Calculated properties

crystal	symmetry	functional	remark	result
Li<sub>2</sub>CaTiO<sub>4</sub>	No. 121	r²SCAN	-	directional harmonic mean hole mass ⟨1/m<sub>h</sub>*⟩⁻¹ 3.070 mₑ
In<sub>5</sub>GaP<sub>6</sub>	No. 156	LDA	doubtful: the gap is so narrow that the bands may be inverted	directional harmonic mean hole mass ⟨1/m<sub>h</sub>*⟩⁻¹ 0.089 mₑ
Mo<sub>2</sub>SSe<sub>2</sub>Te	No. 6	LDA	-	directional harmonic mean hole mass ⟨1/m<sub>h</sub>*⟩⁻¹ 1.049 mₑ; polycrystalline shear modulus in the Voigt-Reuss-Hill approximation 38.69 GPa; isotropic Young's modulus in the Voigt–Reuss–Hill (VRH) scheme 94.48 GPa; isotropic Poisson ratio (VRH) 0.221
K<sub>2</sub>PbF<sub>2</sub>Cl<sub>2</sub>	No. 139	r²SCAN	-	directional harmonic mean hole mass ⟨1/m<sub>h</sub>*⟩⁻¹ 0.596 mₑ
Na2YInI6	R3	PBEsol	doubtful	directional harmonic mean hole mass ⟨1/m<sub>h</sub>*⟩⁻¹ 2.654 mₑ
PbHgSe<sub>2</sub>	No. 160	LDA	-	directional harmonic mean hole mass ⟨1/m<sub>h</sub>*⟩⁻¹ 0.950 mₑ; polycrystalline shear modulus in the Voigt-Reuss-Hill approximation 8.73 GPa; isotropic Young's modulus in the Voigt–Reuss–Hill (VRH) scheme 23.67 GPa; elastic constant C<sub>11</sub> 48.57 GPa; elastic constant C<sub>12</sub> 24.77 GPa
Y3BiSe4F4	P3m1	HSE06+D3(BJ)	-	directional harmonic mean hole mass ⟨1/m<sub>h</sub>*⟩⁻¹ 0.653 mₑ; polycrystalline shear modulus in the Voigt-Reuss-Hill approximation 43.29 GPa; isotropic Young's modulus in the Voigt–Reuss–Hill (VRH) scheme 110.1 GPa; elastic constant C<sub>11</sub> 174.9 GPa; elastic constant C<sub>12</sub> 88.70 GPa; elastic constant C<sub>13</sub> 37.09 GPa
TaRuAs	No. 216	LAK	-	directional harmonic mean hole mass ⟨1/m<sub>h</sub>*⟩⁻¹ 0.637 mₑ
CsSrIrH<sub>6</sub>	No. 216	r2SCAN+SOC	doubtful	directional harmonic mean hole mass ⟨1/m<sub>h</sub>*⟩⁻¹ 8.303 mₑ
Cu<sub>2</sub>InAlSe<sub>3</sub>S	No. 1	HISS	-	directional harmonic mean hole mass ⟨1/m<sub>h</sub>*⟩⁻¹ 0.489 mₑ; polycrystalline shear modulus in the Voigt-Reuss-Hill approximation 29.27 GPa; isotropic Young's modulus in the Voigt–Reuss–Hill (VRH) scheme 76.76 GPa; highest phonon frequency at q = 0 for the cell used in the calculation 419.9 cm⁻¹; mixing energy relative to Cu<sub>2</sub>InAlS<sub>4</sub> and Cu<sub>2</sub>InAlSe<sub>4</sub> in the I-4 structure 3.921 meV atom⁻¹; isotropic Poisson ratio (VRH) 0.311
SrGe2Se3	P-3m1	r²SCAN	-	directional harmonic mean hole mass ⟨1/m<sub>h</sub>*⟩⁻¹ 0.286 mₑ
Al<sub>5</sub>PAsSb<sub>3</sub>	No. 160	vdW-DF-cx	-	directional harmonic mean hole mass ⟨1/m<sub>h</sub>*⟩⁻¹ 0.216 mₑ